compound & system & theory & remark & result \\
\hline
amorphous Si3N4 surface with 4.3 NH2 nm⁻² and 4.3 NH nm⁻² & reaction N-H* + Ru(EtCp)2 → N-Ru(EtCp)* + EtCpH (Ru(EtCp)2 = bis(ethylcyclopentadienyl)ruthenium) at a full inhibitor layer of 1,2-ethanedithiol (bound by ethanedithiol + NH2* → C2H5S2* + NH3; 3.4 per nm²), less one molecule per cell,, 1.16 nm² supercell & r2SCAN+rVV10 & not checked against measurements; its edge-sharing tetrahedra may be unusually reactive; one patch of a glass that a learned potential made; the reference layer relaxed to a lower form; the slab has a lower form & reaction energy to the adsorbed products, relative to the separated reactants 1.31 eV \\
bare (111) face of platinum & HfCl4 adsorbed on a full inhibitor layer of butylphosphonic acid (bound by BuPO3H2 → PC4H10O3* + ½ H2; 4.8 per nm²), less one molecule per cell,, 1.67 nm² supercell & r2SCAN+rVV10 & not checked against measurements; includes a rearrangement of the surface; the reference layer relaxed to a lower form & E_ads of the molecule (negative = bound) -2.55 eV \\
amorphous HfO2 surface with an OH density of 6.7 nm⁻² & reaction OH* + OctPO3H2 → C8H18O3P* + H2O (with further changes of bonds; OctPO3H2 = octylphosphonic acid), 2.39 nm² supercell & rev-vdW-DF2//r2SCAN+rVV10 & not checked against measurements; one patch of a glass that a learned potential made; other bonds change too & net reaction energy with reactants and products at infinite separation -2.25 eV \\
bare TiN(100) & reaction Co(CO)3(NO) → O* + C3CoNO3* at a full inhibitor layer of aniline (bound by aniline → C6H6N* + ½ H2; 4.5 per nm²), 1.78 nm² cell & r2SCAN+rVV10 & - & N–O distance of the forming or breaking bond in the activated complex 1.77 angstrom; N–Ti distance of the forming or breaking bond in the activated complex 1.92 angstrom; O–Ti distance of the forming or breaking bond in the activated complex 1.94 angstrom \\
amorphous Ta2O5 at 4.7 OH per nm² with surface O-MoOCl3* formed via O-H* + MoOCl4 → O-MoOCl3* + HCl & reaction MoOCl3* + H2 → MoHCl3(OH)*, 10 Pa gas pressure, 1.27 nm² cell & transition-state theory on r2SCAN+rVV10 & not checked against measurements; one patch of a glass that a learned potential made; the precursor's own reaction is doubtful; the slab has a lower form; with estimated vibrations & base-10 logarithm of the Arrhenius A factor for reaction from the adsorbed precursor state in s⁻¹ at 250 °C 10.4; log10 of the rate constant from the adsorbed state in s⁻¹ at 250 °C -7.6 \\
bare (0001) face of cobalt & dicarbonyl(cyclopentadienyl)cobalt adsorbed on a full inhibitor layer of aniline (bound by aniline → C6H6N* + ½ H2; 2.0 per nm²), 10 Pa gas pressure, 1.47 nm² cell & transition-state theory on optB88-vdW//r2SCAN+rVV10 & not checked against measurements; the inhibitors move aside, over an unknown barrier; with estimated vibrations & log10 θeq of the intact molecule at 250 °C, neglecting reactions -5.0 \\
bare (110) face of tungsten & reaction Hf(NMe2)4 → C8H23HfN4* + H* (by C-H scission; Hf(NMe2)4 = tetrakis(dimethylamido)hafnium) at a full inhibitor layer of (dimethylamino)dimethyl(octyl)silane (bound by SiMe2(nOct)(NMe2) → SiC11H26N* + CH3*; 1.3 per nm²), 1.48 nm² supercell & optB88-vdW//r2SCAN+rVV10 & not checked against measurements; its electronic state is in doubt & ETS − EIS, with the adsorbed state as initial state (IS) 1.15 eV; reaction energy to the adsorbed products, relative to the separated reactants -0.54 eV \\
amorphous Al2O3 with 7.2 OH per nm² & reaction O-[C10H23Si]* + MoO2Cl2 → O-MoOCl2(O[C10H23Si])* at a full inhibitor layer of (dimethylamino)dimethyl(octyl)silane (bound by SiMe2(nOct)(NMe2) + H* → SiC10H23* + C2H7N; 2.7 per nm²), 1.11 nm² cell & r2SCAN+rVV10 & not checked against measurements; an unconfirmed saddle; one patch of a glass that a learned potential made; the slab has a lower form & ETS relative to the separated reactants 0.65 eV; ETS − EIS, with the adsorbed state as initial state (IS) 1.28 eV \\